La2Au2Cu3Pt (No. 8) | DFT-PBEsol | ΔEf -0.50 eV/atom